DFT results

Compound; Space group; Theory; Lowest zone-centre optic mode frequency (negative when imaginary) [cm^-1]
Co3Zn intermetallic; P4/mmm; SOGGA; 149.3
Y3Cu4Zn2 intermetallic; C2/m; GGA-PBEsol; 47.89